Relaxed structures from a DFT study of an O vacancy near the interface of amorphous Al2O3 on bixbyite In2O3(001)

They can include metastable forms and reference structures, such as a clean host or a free molecule. Learned potentials proposed many of the starting structures, and made any amorphous part.

A periodic cell (Al88In96O275), relaxed in HSE06:
459
Lattice="10.1571 10.1571 0 -10.1571 10.1571 0 0 0 26.5713" pbc="T T T"
O -0.611 3.198 0.005
O -8.591 11.279 0.021
O -3.75 3.958 0.192
O 1.932 4.519 0.188
O -3.631 14.157 0.172
O 3.851 9.455 0.337
O 1.944 14.629 0.257
O -6.29 9.466 0.37
In 2.643 7.753 0.921
In 0.088 4.938 1.046
In -7.486 7.764 0.96
In -2.315 2.673 1.139
In -2.547 7.753 1.146
In 0.208 9.836 1.075
In -2.27 12.834 1.14
In 0.083 15.098 1.081
In 0.198 19.967 1.095
In 2.708 2.822 1.201
In 5.3 5.413 1.194
In 7.592 7.728 1.152
In 5.268 10.705 1.249
In 2.709 12.931 1.243
In -4.8 5.424 1.28
In -4.881 10.72 1.265
O -0.864 1.223 2.112
O 1.173 6.424 2.13
O -3.845 9.087 2.135
O 6.298 9.078 2.135
O -0.844 11.392 2.111
O 1.193 16.569 2.147
O -5.973 14.193 2.239
O 4.184 14.191 2.248
O -6.151 6.782 2.337
O 3.979 6.783 2.291
O -8.449 9.145 2.429
O 1.705 9.161 2.41
O -1.424 4.128 2.479
O -3.359 6.342 2.528
O -1.088 8.661 2.472
O -6.508 11.504 2.549
O -1.403 14.285 2.494
O -3.404 16.468 2.51
O -1.095 18.798 2.481
O 3.653 11.482 2.552
O -3.663 11.877 2.636
O 6.479 11.866 2.638
O 1.361 3.633 2.652
O 1.375 13.771 2.687
In 2.641 5.241 3.305
In -2.335 10.276 3.334
In 7.813 10.268 3.333
In 2.648 15.389 3.323
In 0.477 7.752 3.645
In -0.183 2.671 3.671
In 5.504 7.742 3.653
In -4.638 7.76 3.673
In -0.177 12.83 3.698
In 0.478 17.903 3.657
In -5.254 12.836 3.761
In 4.909 12.828 3.769
In -7.497 10.313 3.99
In 2.656 10.301 3.994
In -2.36 5.221 4.061
In -2.38 15.376 4.051
O 1.344 1.706 4.832
O -1.051 6.807 4.808
O -6.151 8.726 4.759
O 4.001 8.713 4.751
O 1.349 11.852 4.846
O -3.723 13.831 4.83
O 6.44 13.836 4.827
O -1.057 16.955 4.804
O 3.648 4.139 4.909
O 1.726 6.355 4.873
O -3.368 9.186 4.859
O 6.781 9.178 4.853
O -1.412 11.426 4.874
O 8.742 11.428 4.869
O 3.657 14.288 4.918
O 1.727 16.511 4.884
O -3.835 6.435 5.235
O 6.314 6.433 5.229
O -8.904 9.111 5.211
O 1.249 9.105 5.207
O -0.948 4.033 5.256
O -6.063 11.491 5.281
O 4.094 11.483 5.279
O -0.96 14.189 5.264
In 0.153 0.5 6.221
In -2.379 2.696 6.227
In 2.683 2.707 6.227
In 0.158 5.586 6.224
In -7.485 7.779 6.217
In -2.402 7.778 6.214
In 2.672 7.773 6.213
In 7.751 7.776 6.207
In -4.93 9.969 6.21
In 5.229 9.961 6.205
In 0.155 10.65 6.229
In -2.383 12.852 6.232
In 2.689 12.858 6.235
In -4.942 15.055 6.238
In 5.221 15.057 6.241
In 0.153 15.74 6.226
O 1.27 4.054 7.213
O -6.058 6.441 7.199
O 4.096 6.439 7.2
O -0.974 9.121 7.183
O -3.816 11.517 7.186
O 6.341 11.519 7.178
O 1.272 14.207 7.21
O -0.978 19.281 7.171
O -6.512 9.206 7.547
O 3.642 9.203 7.543
O -1.036 1.734 7.64
O -3.354 4.127 7.56
O -1.421 6.366 7.559
O 1.337 6.819 7.645
O -3.746 8.755 7.624
O 6.409 8.754 7.62
O -8.44 11.444 7.586
O 1.717 11.44 7.592
O -1.038 11.884 7.642
O -3.361 14.284 7.559
O -1.424 16.525 7.554
O 1.336 16.975 7.646
O -6.132 13.824 7.675
O 4.03 13.826 7.677
In 2.685 5.248 8.438
In -2.401 10.325 8.406
In 7.755 10.33 8.396
In 2.686 15.407 8.435
In 4.863 7.798 8.749
In 0.501 2.71 8.767
In -5.291 7.798 8.752
In -0.202 7.789 8.765
In -4.582 12.867 8.776
In 0.5 12.863 8.765
In 5.582 12.87 8.776
In -0.204 17.952 8.756
In -2.382 5.254 9.095
In -7.474 10.332 9.106
In 2.683 10.327 9.109
In -2.387 15.411 9.09
O -3.735 6.836 9.842
O 6.417 6.833 9.833
O -1.03 3.678 9.88
O 1.333 8.764 9.898
O -1.426 9.219 9.939
O 8.731 9.225 9.924
O -3.359 11.451 9.938
O 6.803 11.458 9.934
O -6.134 11.897 9.938
O 4.023 11.898 9.93
O -1.037 13.83 9.867
O 1.332 18.928 9.888
O 1.715 4.137 9.989
O 3.638 6.394 9.964
O 1.712 14.293 9.98
O 3.639 16.554 9.964
O -3.778 4.081 10.306
O -0.956 6.441 10.333
O -6.065 9.165 10.316
O 4.09 9.164 10.317
O -3.785 14.232 10.302
O -0.961 16.602 10.323
O 1.261 1.376 10.356
O 1.259 11.525 10.36
In -2.36 2.733 11.284
In 2.686 2.697 11.35
In 0.153 4.895 11.313
In -4.897 5.627 11.283
In 5.255 5.619 11.277
In -7.468 7.837 11.3
In -2.42 7.799 11.284
In 2.69 7.831 11.306
In 7.733 7.81 11.267
In 0.127 10.001 11.31
In -4.954 10.698 11.324
In 5.206 10.707 11.316
In -2.37 12.88 11.277
In 2.686 12.856 11.34
In 0.143 15.052 11.297
In 0.124 20.172 11.299
O -3.857 9.149 12.227
O 6.303 9.162 12.218
O -6.015 14.21 12.177
O 4.138 14.219 12.164
O 1.241 16.602 12.344
O -0.969 1.394 12.381
O 1.247 6.441 12.362
O -0.976 11.535 12.38
O -3.343 6.381 12.615
O -1.045 8.77 12.649
O -3.73 11.974 12.63
O 6.427 11.995 12.62
O -1.399 14.289 12.628
O -3.348 16.543 12.592
O -1.055 18.948 12.623
O -1.383 4.139 12.662
O -6.12 6.893 12.685
O 4.04 6.89 12.682
O -8.47 9.21 12.66
O 1.686 9.197 12.678
O 1.362 13.823 12.745
O 1.377 3.668 12.767
O 3.632 11.49 12.838
O -6.534 11.485 12.853
In 2.756 5.287 13.397
In -2.471 10.294 13.425
In 7.686 10.315 13.422
In 2.737 15.448 13.382
In 0.415 7.754 13.82
In -5.225 12.901 13.849
In 4.934 12.929 13.836
In 0.401 17.93 13.785
In -0.152 2.758 13.937
In -4.637 7.766 13.935
In 5.537 7.762 13.914
In -0.159 12.9 13.907
In -2.277 15.481 14.141
In -2.261 5.336 14.172
In -7.6 10.242 14.289
In 2.579 10.247 14.271
O 3.91 4.317 14.829
O 3.826 14.427 14.808
O -1.227 17.156 14.848
O -1.209 6.994 14.913
O -3.158 8.966 14.873
O 6.999 8.976 14.861
O -5.993 9.078 14.989
O 4.192 9.084 14.965
O 1.068 1.44 15.101
O -3.41 3.613 15.09
O 1.056 11.567 15.071
O -3.436 13.725 15.066
O 6.14 6.16 15.24
O 2.14 6.293 15.25
O -1.481 11.278 15.211
O 8.687 11.307 15.2
O -4.368 11.411 15.21
O 5.821 11.458 15.176
O -4.03 6.174 15.262
O -0.816 14.329 15.315
O 2.133 16.45 15.251
O -0.765 4.199 15.376
O 1.1 19.081 15.435
O 1.154 8.91 15.48
Al -2.91 12.159 15.786
Al 7.273 12.196 15.791
Al 8.013 8.082 15.927
Al -2.158 8.087 15.959
Al 4.804 10.345 16.042
Al -0.011 0.192 16.101
Al -5.398 10.32 16.1
Al -0.013 10.339 16.09
O 3.351 11.339 16.237
Al -4.162 14.887 16.213
Al -4.121 4.764 16.262
Al 3.108 4.968 16.295
O -6.825 11.343 16.291
Al 3.048 15.091 16.28
O 1.591 14.027 16.407
O 1.663 3.904 16.452
Al 1.774 7.376 16.657
Al 1.918 12.249 16.719
Al 0.038 14.932 16.712
Al 1.654 17.45 16.677
Al 1.918 2.116 16.77
Al 0.123 4.808 16.76
O -0.977 9.043 16.924
O -1.023 19.23 16.914
O 4.636 14.266 17.121
O -5.518 14.244 17.156
O 0.091 16.661 17.198
O 0.246 6.551 17.262
O 7.058 7.629 17.336
O -2.682 4.913 17.405
O -3.109 7.64 17.366
O -2.722 15.033 17.362
O 0.631 1.09 17.55
O 5.67 9.988 17.503
O 0.647 11.218 17.527
O 3.062 6.237 17.587
O -4.611 9.916 17.596
O -2.865 12.22 17.553
O 7.345 12.271 17.557
O 2.833 16.272 17.639
O 1.433 18.644 18.034
O -0.417 14.086 18.295
Al -2.124 3.521 18.427
O -0.348 3.995 18.377
Al -2.593 6.356 18.406
Al -0.239 8.108 18.351
Al -2.188 13.646 18.397
Al -2.687 16.466 18.38
Al -0.335 18.283 18.352
O 2.426 2.813 18.535
Al 5.875 8.427 18.463
O 2.445 12.935 18.451
Al 4.168 13.353 18.55
Al -4.331 8.318 18.583
Al -6.01 13.401 18.613
Al -3.669 10.993 18.718
Al 6.542 11.024 18.709
O 4.176 8.225 18.891
O -6.035 7.989 18.975
Al 2.49 8.725 19.017
O 5.959 6.518 19.232
Al 3.792 6.442 19.298
Al -9.414 10.856 19.287
Al 0.752 10.868 19.277
Al 1.079 13.747 19.324
O -3.957 6.615 19.417
O -1.267 6.966 19.434
Al -7.577 8.704 19.353
O -5.154 12 19.404
O 5 11.956 19.351
Al 3.313 16.351 19.403
O -1.379 17.109 19.427
Al 1.104 3.588 19.488
O -3.355 9.431 19.592
O 6.83 9.422 19.565
O -0.41 9.523 19.595
O -0.433 19.681 19.613
O -3.222 3.917 19.725
O 4.198 4.607 19.713
O 2.437 10.382 19.701
O -3.266 14.084 19.699
O 4.279 14.707 19.661
O -7.713 10.412 19.766
O 2.146 7.278 20.006
O -2.449 11.623 20.04
O 7.704 11.602 20.042
O 0.275 2.172 20.201
O 0.288 12.357 20.152
O 1.855 15.056 20.2
O 2.1 17.483 20.318
O 1.819 4.744 20.63
Al -4.233 5.312 20.59
Al -1.938 9.847 20.645
Al -4.264 15.467 20.606
Al 8.227 9.855 20.661
Al 3.936 11.139 20.739
Al -6.249 11.168 20.79
Al -3.714 12.737 20.905
Al 6.524 12.731 20.931
O -5.883 6.244 21.213
O 4.358 6.404 21.166
Al -1.665 6.816 21.228
Al -1.605 16.956 21.246
Al 1.543 6.37 21.382
Al 3.705 14.368 21.419
Al 3.596 4.234 21.493
Al -0.936 12.432 21.532
O -7.09 12.598 21.515
O 3.096 12.61 21.494
Al -0.829 2.279 21.648
Al 1.655 16.306 21.636
O -2.882 5.692 21.734
O -4.64 11.386 21.741
O 5.549 11.393 21.727
O -2.887 15.873 21.682
O -2.306 8.398 21.786
O 7.886 8.388 21.793
O -6.424 9.481 21.782
O 3.737 9.54 21.784
O -4.743 14.119 21.779
O 5.46 14.093 21.792
O -0.15 6.189 21.933
O -0.996 10.701 21.996
O 9.168 10.698 22.041
O -0.121 16.275 21.982
O -2.353 2.977 22.107
O -2.434 13.123 22.088
Al -6.182 7.701 22.192
Al 3.994 7.776 22.2
O 0.117 13.55 22.473
O 0.229 3.404 22.567
O 2.472 14.813 22.638
O 2.346 7.335 22.699
Al 1.796 13.02 22.782
Al 1.902 2.801 22.937
O 1.468 11.15 22.938
O 2.395 17.487 22.874
O -8.669 11.084 22.961
Al -3.207 4.252 23.087
O 2.814 4.449 23.09
Al -3.26 14.391 23.081
Al -7.226 10.115 23.22
Al 2.929 10.214 23.185
Al -0.178 5.003 23.348
Al -3.246 8.328 23.34
Al 6.937 8.307 23.342
Al -0.001 0.056 23.423
Al -0.011 10.249 23.388
Al -0.214 15.109 23.385
O -4.949 7.729 23.487
O 5.216 7.766 23.496
Al -4.457 11.362 23.485
Al 5.726 11.354 23.476
O 0.113 8.583 23.931
O -3.279 10.046 23.986
O 6.89 10.028 23.988
O 0.115 18.712 23.971
O -1.704 4.74 24.128
O -6.07 11.069 24.134
O 4.101 11.108 24.13
O -1.748 14.845 24.139
O -4.022 5.394 24.182
O -4.022 12.903 24.174
O 6.176 12.89 24.172
O -4.051 15.561 24.157
O -2.215 7.443 24.433
Al 1.758 7.662 24.448
O -2.206 17.548 24.428
O 0.9 5.871 24.479
O 0.86 16.008 24.544
O 2.516 9.322 24.59
O 1.631 13.311 24.568
Al 1.755 17.838 24.556
O 1.669 3.015 24.701
O -7.654 9.325 24.682
O -0.68 1.023 24.805
O -0.682 11.22 24.768
Al -5.332 6.334 24.902
Al 4.847 6.377 24.905
Al 2.411 4.791 25.026
Al -2.646 5.863 25.219
Al 2.314 15.003 25.152
Al -2.668 15.973 25.243
O 3.146 6.806 25.333
O 4.096 14.72 25.258
Al -0.698 7.819 25.391
Al -2.244 10.524 25.378
Al 7.909 10.488 25.395
Al -0.711 17.93 25.411
O 3.133 16.945 25.471
Al 0.439 2.202 25.634
O 4.202 4.627 25.566
Al 0.467 12.407 25.564
Al -4.843 13.406 25.643
Al 5.252 13.407 25.581
Al 3.215 10.605 25.736
Al -6.947 10.618 25.773
O -4.13 6.71 26.296
O 6.052 6.745 26.284
O 0.888 8.087 26.305
O 8.605 9.133 26.331
O -1.538 9.175 26.319
O 0.877 18.209 26.34
O -5.937 12.142 26.448
O 4.201 12.144 26.44
O -1.359 6.368 26.516
O -3.226 11.338 26.525
O 1.582 11.31 26.505
O 6.929 11.301 26.541
O -1.363 16.492 26.533
O -0.564 13.365 26.567
